First-principles data

When lone vanadium adatom on suspended monolayer 1H-WSe2 with a tungsten monovacancy is calculated with HSE06+rVV10 on r2SCAN+rVV10 geometries (remark: the same calculation in r2SCAN+rVV10 missed its lab check), the binding energy (at its deepest site, against the free atom, positive if bound) is 10.43 eV, the energy relative to the free atom (at the transition state for passing through) is -4.75 eV, the energy relative to an adatom on the pristine sheet (at its deepest site) is -9.22 eV and the energy relative to an adatom on the pristine sheet (at the transition state for passing through) is -3.54 eV.

We ran HSE06+rVV10 on r2SCAN+rVV10 geometries on one Y adatom on free-standing graphene with a V2(H)4 divacancy, i.e. one H bonded to each of the 4 rim atoms (remark: the same calculation in r2SCAN+rVV10 missed its lab check) and found that its binding energy (at its deepest site, against the free atom, positive if bound) is 2.83 eV, its energy relative to the free atom (at the transition state for passing through) is -0.57 eV, its energy relative to an adatom on the pristine sheet (at its deepest site) is -1.14 eV and its energy relative to an adatom on the pristine sheet (at the transition state for passing through) is 1.12 eV.

We ran r2SCAN on the Si-N pair (Si on Cu's site and interstitial N) in Cu [Fm-3m] (108-site supercell, 1.73 Å apart, sharing no host neighbours, N beside 5 Cu) (remark: not checked against measurements) and found that its binding energy (positive if they attract) is 0.421 eV.

We ran RPBE on r2SCAN+rVV10 geometries on single Zn atom on free-standing ML 1T-HfS2 with a top-bottom S vacancy pair at the shortest possible separation (remark: the same calculation in r2SCAN+rVV10 missed its lab check) and found that its binding energy (at its deepest site, against the free atom, positive if bound) is 0.29 eV, its energy relative to the free atom (at the transition state for passing through) is 0.80 eV, its energy relative to an adatom on the pristine sheet (at its deepest site) is -0.44 eV and its energy relative to an adatom on the pristine sheet (at the transition state for passing through) is 0.65 eV.

When single Pd atom on freestanding 1H-MoSe2 monolayer with two adjacent Se column vacancies (four Se atoms missing) is calculated with HSE06+rVV10 on r2SCAN+rVV10 geometries (remark: the same calculation in r2SCAN+rVV10 missed its lab check), the binding energy (at its deepest site, against the free atom, positive if bound) is 3.65 eV, the energy relative to the free atom (at the transition state for passing through) is -3.42 eV, the energy relative to an adatom on the pristine sheet (at its deepest site) is -1.57 eV and the energy relative to an adatom on the pristine sheet (at the transition state for passing through) is -1.35 eV.

We ran HSE06+rVV10 on r2SCAN+rVV10 geometries on a lone tungsten (W) atom on free-standing monolayer h-BN with an isolated B vacancy, lattice stretched 6% in both in-plane directions (remark: the same calculation in r2SCAN+rVV10 missed its lab check) and found that its binding energy (at its deepest site, against the free atom, positive if bound) is 11.15 eV, its energy relative to the free atom (at the transition state for passing through) is -10.88 eV, its energy relative to an adatom on the pristine sheet (at its deepest site) is -10.70 eV and its energy relative to an adatom on the pristine sheet (at the transition state for passing through) is -10.42 eV.

We ran HSE06+rVV10 on r2SCAN+rVV10 geometries on lone cesium adatom on suspended monolayer 1H-MoS2 with a molybdenum monovacancy (remark: the same calculation in r2SCAN+rVV10 missed its lab check) and found that its binding energy (at its deepest site, against the free atom, positive if bound) is 3.91 eV, its energy relative to the free atom (at the transition state for passing through) is 1.11 eV, its energy relative to an adatom on the pristine sheet (at its deepest site) is -1.73 eV and its energy relative to an adatom on the pristine sheet (at the transition state for passing through) is 3.29 eV.

When Ca single atom on pristine 1H-phase NbS2 monolayer, free-standing is calculated with r2SCAN+rVV10 on rev-vdW-DF2 geometries (remark: this method missed its lab check; noisy, as this method makes the sheet falsely magnetic), the binding energy (at its deepest site, against the free atom, positive if bound) is 5.33 eV and the energy relative to the free atom (at the transition state for passing through) is -0.07 eV.

When the Ti-H pair (Ti on Al's site and interstitial H) in aluminum [Fm-3m, cubic] (108-site supercell, pair separation 3.42 Å, 2 common host neighbors, H coordinated by 4 Al) is calculated with RPBE on rescaled r2SCAN geometries (remark: not checked against measurements; takes r2SCAN's k-mesh correction, which is too large for this functional; may not be converged with the k-mesh), the binding energy (positive if they attract) is 0.017 eV.

When one Zr atom on defect-free freestanding single-layer 1T-PtS2 is calculated with rev-vdW-DF2 on r2SCAN+rVV10 geometries (remark: the same calculation in r2SCAN+rVV10 missed its lab check), the binding energy (at its deepest site, against the free atom, positive if bound) is 7.93 eV and the energy relative to the free atom (at the transition state for passing through) is -5.12 eV.

We ran HSE06+rVV10 on r2SCAN+rVV10 geometries on Ga single atom on pristine 1H-phase MoS2 monolayer, free-standing (remark: the same calculation in r2SCAN+rVV10 missed its lab check) and found that its binding energy (at its deepest site, against the free atom, positive if bound) is 1.51 eV and its energy relative to the free atom (at the transition state for passing through) is 3.23 eV.

We ran rev-vdW-DF2 on r2SCAN+rVV10 geometries on one Zn atom on free-standing single-layer h-BN with a tetravacancy (one N and its three neighbours) where O replaces each of the 6 rim atoms (remark: the same calculation in r2SCAN+rVV10 missed its lab check) and found that its binding energy (at its deepest site, against the free atom, positive if bound) is 0.14 eV, its energy relative to the free atom (at the transition state for passing through) is 1.30 eV, its energy relative to an adatom on the pristine sheet (at its deepest site) is -0.02 eV and its energy relative to an adatom on the pristine sheet (at the transition state for passing through) is 1.42 eV.

We ran rev-vdW-DF2 on r2SCAN+rVV10 geometries on one Nb atom on defect-free freestanding single-layer 1T-TiS2 (remark: the same calculation in r2SCAN+rVV10 missed its lab check; a lower state that displaces an atom of the sheet isn't counted) and found that its binding energy (at its deepest site, against the free atom, positive if bound) is 6.84 eV.

When one Mn atom on free-standing graphene with a six-atom hole (one ring) whose 6 rim atoms each carry one H is calculated with rev-vdW-DF2 on r2SCAN+rVV10 geometries (remark: the same calculation in r2SCAN+rVV10 missed its lab check), the binding energy (at its deepest site, against the free atom, positive if bound) is 0.62 eV, the energy relative to the free atom (at the transition state for passing through) is 0.48 eV, the energy relative to an adatom on the pristine sheet (at its deepest site) is -0.43 eV and the energy relative to an adatom on the pristine sheet (at the transition state for passing through) is 0.67 eV.

We ran HSE06+rVV10 on r2SCAN+rVV10 geometries on one Sr atom on free-standing graphene with a four-atom hole (one C and its three neighbours) whose 6 rim atoms each carry one H (remark: the same calculation in r2SCAN+rVV10 missed its lab check) and found that its binding energy (at its deepest site, against the free atom, positive if bound) is 2.31 eV, its energy relative to the free atom (at the transition state for passing through) is -1.42 eV, its energy relative to an adatom on the pristine sheet (at its deepest site) is -1.30 eV and its energy relative to an adatom on the pristine sheet (at the transition state for passing through) is -0.41 eV.

We ran r2SCAN+rVV10 on single Co atom on freestanding monolayer 1H-WS2 with one W and its six coordinating S atoms removed (remark: this method missed its lab check; the empty opening is metastable) and found that its binding energy (at its deepest site, against the free atom, positive if bound) is 5.97 eV, its energy relative to bulk Co (at its deepest site) is -1.08 eV and its energy relative to an adatom on the pristine sheet (at its deepest site) is -3.83 eV.

When lone manganese adatom on suspended monolayer 1H-WS2 with a tungsten monovacancy is calculated with r2SCAN+rVV10 (remark: this method missed its lab check), the binding energy (at its deepest site, against the free atom, positive if bound) is 8.21 eV, the energy relative to bulk Mn (at its deepest site) is -4.76 eV and the energy relative to an adatom on the pristine sheet (at its deepest site) is -7.58 eV.

We ran r2SCAN+rVV10 on one silver atom on a suspended hexagonal BN single layer with a four-atom nanopore centred on a missing N site, its three neighbours also missing (remark: this method missed its lab check) and found that its binding energy (at its deepest site, against the free atom, positive if bound) is 4.48 eV, its energy relative to the free atom (at the transition state for passing through) is -4.43 eV, its energy relative to bulk Ag (at its deepest site) is -1.31 eV, its energy relative to bulk Ag (at the transition state for passing through) is -1.27 eV, its energy relative to an adatom on the pristine sheet (at its deepest site) is -4.18 eV and its energy relative to an adatom on the pristine sheet (at the transition state for passing through) is -4.14 eV.

When Cr single atom on pristine 1H-phase MoSe2 monolayer, free-standing is calculated with RPBE on r2SCAN+rVV10 geometries (remark: the same calculation in r2SCAN+rVV10 missed its lab check), the binding energy (at its deepest site, against the free atom, positive if bound) is 0.64 eV and the energy relative to the free atom (at the transition state for passing through) is 0.85 eV.

When the H-O pair (interstitial H and O off-centre on a vacant Ir site) in iridium [Fm-3m, cubic] (periodic simulation cell of 108 sites) is calculated with r2SCAN (remark: not checked against measurements; may include binding to the vacancy beside O), the binding energy (of the most stable configuration found, positive if they attract) is 0.988 eV.

We ran r2SCAN+rVV10 on one Sb atom on free-standing monolayer h-BN with a divacancy (remark: this method missed its lab check) and found that its binding energy (at its deepest site, against the free atom, positive if bound) is 5.79 eV, its energy relative to the free atom (at the transition state for passing through) is -4.32 eV, its energy relative to bulk Sb (at its deepest site) is -3.00 eV, its energy relative to bulk Sb (at the transition state for passing through) is -1.53 eV, its energy relative to an adatom on the pristine sheet (at its deepest site) is -5.63 eV and its energy relative to an adatom on the pristine sheet (at the transition state for passing through) is -4.16 eV.

We ran RPBE on r2SCAN+rVV10 geometries on a single Ag adatom on suspended graphene containing a triple vacancy (remark: the same calculation in r2SCAN+rVV10 missed its lab check) and found that its binding energy (at its deepest site, against the free atom, positive if bound) is 1.66 eV, its energy relative to the free atom (at the transition state for passing through) is -1.30 eV, its energy relative to an adatom on the pristine sheet (at its deepest site) is -1.90 eV and its energy relative to an adatom on the pristine sheet (at the transition state for passing through) is -1.54 eV.

When Hf adatom on free-standing single-layer 1H-MoS2 containing three empty S columns about one ring is calculated with rev-vdW-DF2 on r2SCAN+rVV10 geometries (remark: the same calculation in r2SCAN+rVV10 missed its lab check), the binding energy (at its deepest site, against the free atom, positive if bound) is 7.66 eV, the energy relative to the free atom (at the transition state for passing through) is -5.03 eV, the energy relative to an adatom on the pristine sheet (at its deepest site) is -5.04 eV and the energy relative to an adatom on the pristine sheet (at the transition state for passing through) is -2.42 eV.

When one Ir atom on free-standing monolayer 1T-SnS2 with one S vacancy in the upper face is calculated with rev-vdW-DF2 on r2SCAN+rVV10 geometries (remark: the same calculation in r2SCAN+rVV10 missed its lab check), the binding energy (at its deepest site, against the free atom, positive if bound) is 7.53 eV, the energy relative to the free atom (at the transition state for passing through) is -4.84 eV, the energy relative to an adatom on the pristine sheet (at its deepest site) is -1.40 eV and the energy relative to an adatom on the pristine sheet (at the transition state for passing through) is 1.29 eV.

We ran HSE06+rVV10 on r2SCAN+rVV10 geometries on one Ru atom on free-standing monolayer h-BN with a single B vacancy (remark: the same calculation in r2SCAN+rVV10 missed its lab check) and found that its binding energy (at its deepest site, against the free atom, positive if bound) is 8.88 eV, its energy relative to the free atom (at the transition state for passing through) is -6.74 eV, its energy relative to an adatom on the pristine sheet (at its deepest site) is -8.08 eV and its energy relative to an adatom on the pristine sheet (at the transition state for passing through) is -5.94 eV.

We ran RPBE on r2SCAN+rVV10 geometries on single Ni atom on freestanding pristine graphene (remark: the same calculation in r2SCAN+rVV10 missed its lab check) and found that its binding energy (at its deepest site, against the free atom, positive if bound) is 0.75 eV and its energy relative to the free atom (at the transition state for passing through) is 7.16 eV.

We ran rev-vdW-DF2 on r2SCAN+rVV10 geometries on one B atom on pristine 2D SiO2 (freestanding hexagonal bilayer) (remark: barely checked against measurements) and found that its binding energy (at its deepest site, against the free atom, positive if bound) is 0.36 eV.

When one Al atom on suspended graphene with a C mono-vacancy under 2% tensile biaxial strain is calculated with rev-vdW-DF2 on r2SCAN+rVV10 geometries (remark: the same calculation in r2SCAN+rVV10 missed its lab check), the binding energy (at its deepest site, against the free atom, positive if bound) is 6.01 eV, the energy relative to the free atom (at the transition state for passing through) is -5.26 eV, the energy relative to an adatom on the pristine sheet (at its deepest site) is -4.70 eV and the energy relative to an adatom on the pristine sheet (at the transition state for passing through) is -3.96 eV.

When single Cu atom on suspended 1H-MoS2 monolayer with a nearest opposite-face pair of S vacancies at 4% biaxial tension is calculated with r2SCAN+rVV10 (remark: this method missed its lab check), the binding energy (at its deepest site, against the free atom, positive if bound) is 3.59 eV, the energy relative to the free atom (at the transition state for passing through) is -2.76 eV, the energy relative to bulk Cu (at its deepest site) is 0.54 eV, the energy relative to bulk Cu (at the transition state for passing through) is 1.38 eV, the energy relative to an adatom on the pristine sheet (at its deepest site) is -1.34 eV and the energy relative to an adatom on the pristine sheet (at the transition state for passing through) is -0.50 eV.

We ran rev-vdW-DF2 on r2SCAN+rVV10 geometries on one Zn atom on free-standing monolayer GaS with one S vacancy in the upper face (remark: the same calculation in r2SCAN+rVV10 missed its lab check; may not be converged; a lower state that displaces an atom of the sheet isn't counted) and found that its binding energy (at its deepest site, against the free atom, positive if bound) is 0.00 eV and its energy relative to an adatom on the pristine sheet (at its deepest site) is 0.11 eV.

We ran RPBE on r2SCAN+rVV10 geometries on one Ni atom on free-standing monolayer 1T-PtSe2 with two Se vacancies, one in each face and as close as they can be (remark: the same calculation in r2SCAN+rVV10 missed its lab check) and found that its binding energy (at its deepest site, against the free atom, positive if bound) is 3.81 eV and its energy relative to the free atom (at the transition state for passing through) is -2.83 eV.

We ran RPBE on r2SCAN+rVV10 geometries on one Pb atom on free-standing pristine monolayer 1H-WS2 (remark: the same calculation in r2SCAN+rVV10 missed its lab check) and found that its binding energy (at its deepest site, against the free atom, positive if bound) is 0.43 eV and its energy relative to the free atom (at the transition state for passing through) is 8.25 eV.